The (110) surface of Ir4CuAl5 (P4/mmm) (6.3 Å film) was studied in r²SCAN, where its γ_surf equals 1.99 J m⁻².

Within PBEsol, a tetragonal AsSTh(100) slab (P4/nmm, #129) (9.9 Å thick layer) is found to have an electronic DOS in a window of about ±0.2 eV centered on the Fermi energy of 0.566 states/eV per atom.

Within r²SCAN, a neutral Sb vacancy (site 1 of 4) in Al3PSb2 (Pm) (48-atom cell) is found to have an average outward breathing displacement of the defect's nearest neighbours of -0.408 angstrom and a largest displacement of a host atom of 0.593 angstrom.

Ge replacing As (GeAs) (site 4 of 4) in monoclinic As2GaIn2P (Pm, #6) (1 of 8 replaced) was studied in optB88-vdW, where its calculated energy separation between the highest filled and lowest empty states equals 0.000 eV.

A neutral native Ta interstitial (Ta_{i}) in rhombohedral C3Nb5Ta (R3, #146) (supercell size: 36 atoms) was studied in HSEsol (remark: doubtful: the average over energy may be far from the value at the Fermi level itself, and can even change the other way), where its electronic DOS in a window of about ±0.4 eV centered on the Fermi energy equals 0.304 states/eV per atom.

monoclinic As3Ba (P2_1/c, #14) was studied in PBEsol+D3(BJ), where its calculated electronic band gap equals 0.92 eV.

a rhombohedral AlC2Nb(11-20) slab (R-3m, #166) (6.2 Å thick layer) was studied in WC (remark: doubtful: it includes the strain energy of another functional's geometry), where its γ_surf equals 2.92 J m⁻².

The (010) surface of CaHOAt (C2/m) (6.2 Å film) was studied in HSE06, where its E_vac − E_CBM equals 1.96 eV.

Within HSE06, Pb replacing Al (PbAl) (site 2 of 2) in triclinic Al3As7Ga4 (P1, #1) (1 of 6 replaced) (remark: doubtful: a hybrid seldom loses a moment, so this one has probably kept a false state from its start) is found to have a calculated largest energy gap near the Fermi level of 1.120 eV, a calculated energy separation between the highest filled and lowest empty states of 0.000 eV, a net μ_spin per cell of 0.000 μ_B and a highest spin magnetic moment among all atomic sites of 0.000 μ_B.

Within PET-OMat-S (machine-learned potential), Si replacing Ge (SiGe) in orthorhombic AsGePZn (I2_12_12_1, #24) (1 of 8 replaced) is found to have a substitution energy E_sub of -0.25 eV.

Within HSE06, a tetragonal GeRu2Sn(110) slab (P4/mmm, #123) (8.7 Å thick layer) is found to have an electron work function of 4.70 eV.

Within TASK, Sb substituting for P in SrGeP2O8 (C2/c) (1 in 8) is found to have a calculated largest energy gap near the Fermi level of 5.008 eV and a calculated energy separation between the highest filled and lowest empty states of 5.008 eV.